PBEsol predicts that CaBi (10-10) (space group P6₃/mmc) (12.6 Å thick) has a surface energy of 0.55 J/m².
HSE06 predicts that Ti3MoGa2 (space group P4/mmm) has a density of states within about 0.2 eV of the Fermi level of 0.363 states/eV per atom.
HISS predicts that Te replacing Sb in SrCu₂SnSb₂ (space group P-3m1) (1/8 substitution) has a density of states within about 0.4 eV of the Fermi level of 0.156 states/eV per atom.
r2SCAN gives As replacing O in La₂OS₂ (space group Ibam) (1/6 substitution) a lattice constant a of 6.571 Å, a lattice constant b of 11.68 Å, a lattice constant c of 6.072 Å, a mean distance from the doped site to its 4 nearest neighbours of 2.669 Å and a change in volume per atom of 3.031 %.
rVV10 gives a sheet of ZrMo2Se4Te2 (space group Cm) (1 layer) (remark: doubtful) a work function of 5.03 eV.
SCAN+rVV10 predicts that Ba₂InTe₄ (100) (space group P2₁/m) (7.8 Å thick) has a density of states within about 0.2 eV of the Fermi level of 0.094 states/eV per atom.
DD-r2SCANH gives Ni substituting for N in PtN2 (space group Pa-3) (1 in 16) a net spin moment of the cell of 1 μB and a largest spin moment on one atom of 0.644 μB.
PBEsol+DMFT predicts that a neutral O self-interstitial in Li₂CrO₂F (space group P-3m1) (simulation box of 24 atoms) (remark: not the ground state) has a largest lasting moment of a d shell in the paramagnet of 2.890 μB and a largest instantaneous moment of a d shell of 3.035 μB.
PET-OMAD-S (machine-learned potential) gives Si replacing Ge (4-fold site) in Sr₂Pt₄AlGe₃ (space group P-4m2) (1/12 substitution) a substitution energy of -0.34 eV.
PET-OMat-S (machine-learned potential) gives ScMn₃Rh₃P₄ (space group P-6m2) a volume of 13.3 Å³ per atom.
PBEsol gives Sc₂InS (11-20) (space group R-3m) (7.1 Å thick) a work function of 3.22 eV.
SOGGA gives Mn substituting for Cu in CsCu4S3 (space group P4/mmm) (1 in 16) a density of states within about 0.4 eV of the Fermi level of 0.455 states/eV per atom, a spin polarisation near the Fermi level of 16.59 %, a net spin moment of the cell of 3.978 μB and a largest spin moment on one atom of 3.732 μB.
WC gives the (110) surface of PuRu (space group Pm-3m) (4.7 Å film) (remark: doubtful) a density of states within about 0.2 eV of the Fermi level of 2.803 states/eV per atom, a spin polarisation near the Fermi level of 71.05 % and a largest spin moment on one atom of 4.549 μB.
HISS predicts that O substituting for N (site 2 of 7) in Hf2Zr2Ti3N7 (space group R3m) (14.3% O) has a density of states within about 0.4 eV of the Fermi level of 0.301 states/eV per atom.
vdW-DF2 gives CdBeHg₂Te₄ (space group I-42m) a shear modulus (Hill average) of 13.24 GPa, a Young's modulus (Hill average) of 34.85 GPa, an elastic constant C11 of 43.42 GPa, an elastic constant C12 of 26.26 GPa, an elastic constant C13 of 25.79 GPa and an elastic constant C33 of 41.98 GPa.
r2SCAN predicts that ordered Ba₀.₅Sr₀.₅AuAs₀.₇₅P₀.₂₅ (space group C2) has a mean distance from P to its 3 nearest neighbours of 2.458 Å and a mean distance from As to its 3 nearest neighbours of 2.584 Å.
HSE06 gives Mg₂Cd₃ZnTe₆ (space group P-4m2) a theoretical widest gap near the Fermi level of 2.088 eV and a theoretical gap between filled and empty levels of 2.088 eV.
r2SCAN gives Ru₃Co₃Cu₂ (space group Pmm2) a magnetic moment of 1.05 μB per atom.
rev-vdW-DF2 gives the (010) surface of LaAs₂ (lanthanum diarsenide) (space group P2₁/c) (13.7 Å thick) (remark: doubtful: it includes the strain energy of another functional's geometry) a surface energy of 0.95 J/m².
optPBE-vdW gives Bi replacing Pb (site 2 of 2) in Pb₃SnSe₄ (space group Cmmm) (dopant: Bi, 16.7%) (remark: doubtful) a net spin moment of the cell of 0.113 μB and a largest spin moment on one atom of 0.029 μB.
LDA predicts that Zn replacing Al (site 2 of 3) in ordered In₀.₄Al₀.₆P (space group Cm) (1/9 substitution) (remark: doubtful: it includes the strain energy of another functional's geometry) has a substitution energy of 1.44 eV.
HSE06 predicts that the (110) surface of FeCoZn (space group I4mm) (10.1 Å film) has a magnetic moment of 1.54 μB per atom.
PBEsol gives LaPd₈In₂ (010) (space group P-1) (6.2 Å thick) a surface energy of 1.47 J/m².
r2SCAN predicts that SrPtGe (space group P2₁3) has a formation energy of -1.00 eV per atom.
SG4 predicts that Si substituting for Ga in Sc2Cu3Ga (space group R-3m) (1 in 4) has a density of states within about 0.4 eV of the Fermi level of 0.813 states/eV per atom.
r2SCAN gives the (110) surface of Pt2Ni8Ga (space group C2/m) (10.4 Å film) a surface energy of 2.39 J/m².
LDA gives Fe₂Pd₂Ni₃Pt₃ (space group P1) a magnetic moment of 0.96 μB per atom.
r2SCAN predicts that a neutral Ta vacancy defect in TaRu₃ (space group P6₃/mmc) (Ru-rich limit, 24-atom supercell) has a formation energy of 3.02 eV.
PBEsol gives a neutral Pd vacancy (next to 3 Au, 6 Pd and 3 Zn) in Pd5Au2Zn2 (space group C2/m) (36-atom cell) a density of states within about 0.4 eV of the Fermi level of 0.519 states/eV per atom.
HSE06 gives a neutral vanadium vacancy defect in Ti₂VCN₂ (space group I4mm) (30-site supercell, all Δμ = 0 relative to the elemental phases) (remark: doubtful: it includes the strain energy of another functional's geometry) a formation energy of 1.87 eV.
rVV10 predicts that a sheet of Zr2TaSe6 (space group C2/m) (1 layer) has a cleavage energy of 0.39 J/m².
r2SCAN predicts that the (010) surface of AlNbO4 (space group P21212) (9.9 Å film) has an electron affinity of 4.05 eV.